Computed values

Cd$_{2}$O$_{8}$Sn$_{3}$ (No. 12); r²SCAN; lattice parameter a: 10.90 Å; b lattice parameter: 6.310 Å; lattice parameter c: 5.378 Å; density: 6.665 g cm⁻³; average nearest-neighbor distance ⟨d$_{NN}$⟩: 2.082 Å; β angle of the conventional unit cell: 107.2 °
ZrTi2CuIn2 (I4/mmm); BEEF-vdW; theoretical bandgap: 0.00 eV
Al$_{2}$SSe$_{2}$ (No. 9), -2% biaxial strain in the (010) plane; r²SCAN; minimum optical phonon frequency ω$_{min}$ at the Γ point (imaginary modes negative): 75.78 cm⁻¹; average ε$_{∞}$: 5.088; isotropically averaged refractive index n(λ → ∞): 2.256
In$_{2}$OY$_{4}$ (No. 139); r²SCAN; theoretical bandgap: 0.00 eV
ordered Mg$_{0.25}$Cd$_{0.5}$Zn$_{0.25}$S (No. 111); GGA-PBEsol; minimum optical phonon frequency ω$_{min}$ at the Γ point (imaginary modes negative): 54.04 cm⁻¹; average ε$_{∞}$: 5.636; orientation-averaged phonon thermal conductivity at 300 K: 10.47 W/(m K); κ$_{L}$ (⊥ c, 300 K): 10.98 W/(m K); c-axis phonon thermal conductivity κ$_{ph}$ at T = 300 K: 9.471 W/(m K); direction-averaged lattice contribution to the thermal conductivity at 300 K with every element isotopically pure: 10.97 W/(m K)
AlPdTiZn (No. 216); HSE03+SOC (remark: without LO-TO splitting); ω$_{max}$(Γ): 259 cm⁻¹
HfN$_{4}$TaTi$_{2}$ (No. 139); LDA (remark: doubtful: it includes the strain energy of another functional's geometry); heat of formation: -1.94 eV per atom
Fe$_{3}$Hf$_{8}$Ni (No. 89); GGA-PBEsol; density: 13.06 g cm⁻³; average nearest-neighbor distance ⟨d$_{NN}$⟩: 2.640 Å; lattice parameter a: 6.161 Å; lattice parameter c: 5.539 Å; average distance from the Hf site to its 4 nearest neighbors: 2.658 Å
O$_{3}$Ti (No. 166); MS-PBEl (remark: doubtful: the run may have ended in a false, metastable or unconverged electronic or spin state); magnetic moment: 0.00 μ_B/atom
Al$_{3}$BaCu (No. 107); GGA-PBEsol; compression modulus: 62 GPa
Li2BaCaSbAs (C2/m); r²SCAN; heat of formation: -1.16 eV per atom
Hg$_{7}$Se$_{5}$Te$_{2}$ (No. 166); r²SCAN; minimum optical phonon frequency ω$_{min}$ at the Γ point (imaginary modes negative): -76.12 cm⁻¹
HfZrO4 (Pc); r2SCAN+D3(BJ); average ε$_{∞}$: 4.698; isotropically averaged refractive index n(λ → ∞): 2.167
ordered Si$_{0.5}$Ge$_{0.25}$Sn$_{0.25}$ (No. 8); r²SCAN; heat of formation: 0.20 eV per atom
HfInSc (No. 129); r²SCAN; density: 7.933 g cm⁻³; average nearest-neighbor distance ⟨d$_{NN}$⟩: 3.024 Å; lattice parameter a: 4.252 Å; lattice parameter c: 7.833 Å; average distance from the Sc site to its 9 nearest neighbors: 3.176 Å
ordered PbCdS$_{1.5}$Se$_{0.5}$ (No. 166), +2.4% shear strain between [1-100] and [0001]; LDA; theoretical minimum vertical band gap: 0.703 eV
tungstenite (tungsten disulfide) (No. 194), +0.75% biaxial strain in the (0001) plane; PBEsol on HSE06 bands with spin–orbit coupling; isotropically averaged electron mobility μ$_{e}$ at 300 K: 273.7 cm² V⁻¹ s⁻¹; electron mobility μ$_{n}$ (avg. in strained plane, T = 300 K): 406.9 cm² V⁻¹ s⁻¹; out-of-plane electron mobility at 300 K under in-plane strain: 7.221 cm² V⁻¹ s⁻¹; hole mobility at 300 K averaged over x, y and z: 1007 cm² V⁻¹ s⁻¹; mean mobility of holes parallel to the strained plane at 300 K: 1186 cm² V⁻¹ s⁻¹; hole mobility perpendicular to the strained plane at 300 K: 649.0 cm² V⁻¹ s⁻¹
NbWSbP (Imm2), on the lattice of NbWAsP; r²SCAN; average nearest-neighbor distance ⟨d$_{NN}$⟩: 2.474 Å; average distance from the Sb site to its 6 nearest neighbors: 2.648 Å
L1₂-ordered AgPt$_{3}$; AM05 (remark: doubtful); average electron speed at the Fermi level: 4.072 10⁵ m/s
Ga$_{3}$NPSb (No. 156); MACE-MPA-0 (machine-learned potential); cell volume per atom: 20.2 Å3/atom
rhombohedral barium bismuthate; SCAN (remark: doubtful: it includes the strain energy of another functional's geometry); heat of formation: -1.98 eV per atom
W3MoRu2 (Cmmm); HSE; minimum optical phonon frequency ω$_{min}$ at the Γ point (imaginary modes negative): -61.82 cm⁻¹
Si$_{2}$VW$_{2}$ (No. 127); MS-PBEl; cell volume per atom: 13.9 Å3/atom
NaFeS3 (R-3); WC; cell volume per atom: 18.8 Å3/atom
Ag2CdPbS4 (I-42m); HSE; effective mass of electrons: 0.11 m_e
CsNa$_{2}$SbSe$_{4}$ (No. 121); PET-OMat-S (machine-learned potential); G$_{VRH}$: 5.86 GPa; E$_{Hill}$: 15.65 GPa; C$_{11}$: 32.54 GPa; C$_{12}$: 15.66 GPa; C$_{13}$: 10.01 GPa; C$_{33}$: 16.76 GPa
Au$_{3}$Mo (No. 166); GGA-PBEsol; compression modulus: 199 GPa
SiSn (P3m1), -1.2% biaxial strain in the (10-10) plane; r²SCAN; theoretical bandgap: 0.00 eV
MoNTi (No. 31); GGA-PBEsol; heat of formation: -1.04 eV per atom
AlAsBa$_{2}$O$_{6}$ (No. 225); r²SCAN; heat of formation: -2.53 eV per atom
CrB-type vanadium monoboride, -1.2% biaxial strain in the (100) plane; HSE; theoretical bandgap: 0.00 eV [lab value: unstrained VB (Cmcm): band gap = 0 eV (metallic, no gap)]
LaTi2NiPd (I4mm); GGA-PBEsol (remark: without LO-TO splitting); ω$_{max}$(Γ): 260 cm⁻¹